First-principles data

Interstitial H in Cd3Sn2TeI4Br4 in P-3m1 was studied in r²SCAN+rVV10, against HSE06's band edges, where its formation energy of interstitial H⁺ at the valence-band top equals 1.18 eV.
monoclinic LaTaO₄ was studied in GW (G₀W₀@r²SCAN), where its calculated band gap equals 5.48 eV.
Within rev-vdW-DF2, PtIrSe₂IF in P1̄ is found to have a formation energy of -0.46 eV per atom.
the 1T-PtS₂ (0001) surface was studied in r²SCAN+rVV10, where its surface energy equals 0.20 J/m².
Within r²SCAN+rVV10, without spin-orbit coupling, at 300 K, ZnBe₃Se₄ in Pmn2₁ is found to have a density-of-states mass of the electrons of 0.81 mₑ and a density-of-states mass of the holes of 0.92 mₑ.
Sr₂Cu₂CoO₂S₂ in I4/mmm was studied in r2SCAN, where its elongation of the equilibrium shape equals 1, its flatness of the equilibrium shape equals 1.18, its share of the equilibrium shape on its main form of face equals 45 %, its mean surface energy of the equilibrium shape equals 0.78 J/m², its formation energy of a 5 nm particle equals -1.467 eV per atom and its sphericity of the equilibrium shape equals 0.95.
InAl₂As₃ in Cc was studied in r²SCAN+rVV10, where its bulk modulus equals 71 GPa.
Mg₈Cd₇Sn₁₆GeP₃₂ in P4̄ was studied in HSEsol, where its volume equals 24.7 Å³ per atom.
Si₉O₄N₇ in P2₁ was studied in r2SCAN, where its volume equals 12.6 Å³ per atom.
Within r2SCAN, the Li₈Sr (001) surface in I4/mmm is found to have a work function of 2.77 eV.
Within PBEsol, the RaIrGa₄ (001) surface in Pmma is found to have a surface energy of 0.63 J/m².
A neutral Co vacancy in Mn4Co4Rh4SnSb3 in P-43m (Co-rich) was studied in r2SCAN, where its formation energy equals -0.12 eV.
Within r2SCAN, ZnGa₄As₄Te in I4̄ is found to have an electronic permittivity by r2SCAN of 11.37.
Hf12O23 in P1 was studied in r2SCAN, where its net magnetic moment equals 0.00 μB per atom.
Within r2SCAN, the WNiPd (031) surface in Pmmn (ISPIN = 1) is found to have a work function of 4.92 eV.
Pd(SeO3)2 in P21/c was studied in r²SCAN+rVV10, where its formation energy equals -0.69 eV per atom.
Ag₅AlTe₄ in P4̄2m was studied in r²SCAN+rVV10, where its formation energy equals -0.10 eV per atom.
Within r²SCAN+rVV10, Na₃NbSe₄ in P4̄2₁c is found to have a density of 3.92 g/cm³, an energy above competing phases of 17 meV/atom and a cohesive energy of 3.76 eV/atom.
the Cs₂NaCaH₅ (101) surface in I4mm was studied in r²SCAN+rVV10 (remark: perhaps lowered by a distortion), where its surface energy equals 0.39 J/m².
Within PBEsol, LiLaNi in Pnma is found to have a shear modulus of 18 GPa and a Young's modulus of 47 GPa.
Within r2SCAN, the Tl₁₁CuPa₄F₃₂ (010) surface in Cm is found to have a surface energy of 0.38 J/m².
La₃NdSi₄O₅N₆ in P2₁3 was studied in HSE06 (remark: 4f levels left out), where its calculated band gap equals 4.77 eV.
Within r2SCAN, LiTaMo3S8 in P63/mmc is found to have a net magnetic moment of 0.00 μB per atom.
Within the study of a defect (r²SCAN, against HSE06's band edges), interstitial fluorine in GaAlO₃ in R3̄ is found to have a defect's formation energy in mid-gap, under the growth that favours it of 4.39 eV and a mid-gap cost of interstitial F from its element of 1.43 eV.
the perovskite BiRhO₃ (011) surface was studied in r2SCAN, where its ionization potential equals 4.41 eV.
Hf₂Ta₄C₅ in C2/c was studied in r2SCAN, where its net magnetic moment equals 0.00 μB per atom.
Within r2SCAN, the (210) surface of HgZn3S4 in Pmn21 is found to have a surface energy of 0.41 J/m².
Within r2SCAN, the Pt₂Ge (112) surface in I4/mmm is found to have a work function of 5.02 eV.
The (010) surface of SrNb2Se4 in P212121 was studied in r2SCAN, where its ionization potential equals 1.46 eV.
Within r2SCAN, Ti₁₂O₂₃(O₂) in Cm is found to have a Young's modulus of 180 GPa.
Li3Ba3LaSm2O9 in C2221 was studied in HSE06 (remark: 4f levels left out), where its calculated band gap equals 4.39 eV.
LiInSiO₄ in Pnma was studied in HSE06, where its calculated least direct gap equals 5.12 eV, its calculated band gap with spin-orbit coupling equals 5.10 eV, its density equals 4.59 g/cm³ and its energy above competing phases equals -8 meV/atom.